DFT results

| crystal | space group | system | functional | result |
|---|---|---|---|---|
| Al7InGa2As4Sb6 | Pm | - | DFT (r2SCAN) | density 4.498 g/cm³; mean distance to the nearest neighbour 2.568 Å; lattice constant a 7.360 Å; lattice constant b 4.263 Å; lattice constant c 17.50 Å; β of the conventional cell 97.98 ° |
| ordered Si0.25Ge0.75 | #44 | (010) slab, 19.6 Å thick hydrogen-passivated film | hybrid DFT (HSE06) | electron affinity 3.7 eV |